DFT results

Crystal  Space group  Method  Result
SCl3  P-1, no. 2  r2SCAN+D4  ΔE_f -0.23 eV atom⁻¹
Ba2NiIrO6 (barium nickel iridium oxide)  P6_3mc, no. 186  r2SCAN+U  calculated band gap E_g 0.88 eV
CaCoSi2O6  C2/c  PBE  volumetric mass density 3.64 g cm⁻³; decomposition energy (negative if stable) 88 meV per atom; cohesive energy of the solid 5.91 eV atom⁻¹
Li2MgF4 (lithium magnesium fluoride)  R-3m, no. 166  r2SCAN+rVV10  magnetization M 0.00 μB/atom